Computed values

[r2SCAN, with independent particles] Sc2Zn16Ge (space group R3m, rhombohedral): extinction coefficient κ of the film at a wavelength of 193 nm = 2.21, Re(ñ) of the film at 193 nm = 0.40
[r2SCAN] LaGe (space group Cmcm, orthorhombic): minimum over directions of the phonon-limited resistivity ρ at 300 K (r2SCAN, with SOC correction if any) = 54.49 uOhm cm
[r2SCAN] Dy3Al4 (space group Immm, orthorhombic): volume per atom = 22.7 A^3/atom
[r2SCAN] Fe3B4 (space group Immm, orthorhombic): formation energy from the elements = -0.16 eV atom⁻¹
[Boltzmann equation in the hybrid HSE06] ZnNi9O10 (space group P-1, triclinic): average phonon linewidth as a percentage of frequency at 300 K from a BTE calculation at the HSE06 level = 2.00 %
[PBEsol] Y2Ni3Ir (space group R-3m, rhombohedral): bulk elastic modulus = 155 GPa
[r2SCAN] ordered Mg0.4Zn0.6Se0.2S0.8 (space group I-4m2, tetragonal): volume per atom = 21.4 A^3/atom
[Boltzmann equation in PET-OMat, on a structure that the potential relaxed and DFT didn't] NaGd2Te3 (space group Immm, orthorhombic), temperature: 300: mean frequency-normalised phonon linewidth at 300 K from MLIP-based Boltzmann transport = 2.79 %, relative coherence contribution to the lattice thermal conductivity at 300 K (BTE, machine-learned potential) = 1.74 %, four-phonon scattering fraction for heat-carrying phonons at 300 K (BTE, MLIP) = 13.9 %, Λ_50 at 300 K (phonon BTE, MLIP) = 47.3 nm
[r2SCAN, from the optical spectrum] Pd6CuTe (space group Fm-3m, cubic): plasma frequency ω_p of the free electrons = 3.76 eV
[perturbation theory (r2SCAN)] BaAg2SnS4 (space group I222, orthorhombic): ε_∞ used in AMSET = 6.1
[r2SCAN] Mo2NiB2 (space group Immm, orthorhombic): crystallographic density D_x = 8.85 g cm⁻³, decomposition energy (negative if stable) = -24 meV/atom, cohesive energy per atom = 6.16 eV atom⁻¹, N(E_F) = 0.35 per eV per atom; vs expt.: density = 8.836 g/cm³
[r2SCAN] Sc6Sn2O (space group P-3m1, trigonal) (remark: the magnetic order is undecided): net spin moment = 0.54 μ_B/atom
[HSE06] Mg2GaAsN4 (space group Pmn21, orthorhombic): lattice thermal conductivity along the a axis at 300 K from the Boltzmann transport equation with HSE06 = 68.55 W/m·K, κ_lat along the b axis at 300 K from the phonon Boltzmann equation in HSE06 = 46.79 W/m·K, lattice part of the thermal conductivity parallel to c at 300 K (Boltzmann transport theory, HSE06 hybrid DFT) = 67.66 W/m·K, phonon MFP at 50% of cumulative κ_L at 300 K from the HSE06 Boltzmann transport equation = 293.8 nm, directionally averaged lattice thermal conductivity κ_L of the isotopically pure crystal at 300 K from the HSE06 phonon BTE = 63.10 W/m·K, fractional four-phonon scattering rate Γ_4/Γ_tot of heat-carrying phonons at 300 K from the HSE06 Boltzmann transport equation (BTE) = 2.1 %
[r2SCAN] AlSiO3 (space group P-31m, trigonal): formation energy from the elements = -2.94 eV atom⁻¹
[r2SCAN] Gd5Te7 (space group C2/m): phonon MFP at 50% of cumulative κ_L at 300 K from the Boltzmann transport equation with r2SCAN = 17.7 nm, four-phonon scattering fraction for heat-carrying modes at 300 K from the Boltzmann transport equation with r2SCAN = 8.1 %
[Boltzmann equation in PET-MAD, on a structure that the potential relaxed and DFT didn't] Ga3PO7 (space group R3m, rhombohedral), temperature: 300: relative coherence contribution to the lattice thermal conductivity at 300 K (BTE, machine-learned potential) = 6.81 %, four-phonon scattering fraction for heat-carrying phonons at 300 K (BTE, MLIP) = 29.6 %, Λ_50 at 300 K (phonon BTE, MLIP) = 24.9 nm, a-axis lattice thermal conductivity at 300 K (BTE, machine-learned potential) = 4.99 W/m·K, κ_lat along the b axis at 300 K from the phonon Boltzmann equation with a machine-learned potential = 4.99 W/m·K, c-axis lattice thermal conductivity at 300 K from the Boltzmann transport equation with a machine-learned potential = 5.35 W/m·K